Calculated properties

Within SCAN, Lu2SSe2 (Immm) (+2% [001] uniaxial strain) is found to have a calculated band gap of 1.30 eV.
GaAl2Sb3 (P3m1) was studied in DFT (r2SCAN), where its calculated band gap equals 0.92 eV.
Within DFT (PBEsol), ScHf3C2Te2 (P-3m1) (P-3m1 configuration, 0% heteroatomic pairs) is found to have a calculated band gap of 0.00 eV.
Zr2Nb2Cr6CoNi (P2/m) (cell parameters taken from Ta2Nb2Cr6CoNi) was studied in hybrid DFT (HSE06), where its calculated band gap equals 0.00 eV.
CuPb5 (P4/mmm) was studied in DFT (r2SCAN), where its calculated band gap equals 0.00 eV.
Within DFT (LDA), LiFeSe2 (I-42d) (remark: not the ground state) is found to have a calculated band gap of 0.00 eV.
Within DFT (r2SCAN), V3SbRh12 (Im-3m) is found to have a calculated band gap of 0.00 eV.
CClN (Imm2) was studied in HSE06+D3, where its calculated band gap equals 7.05 eV.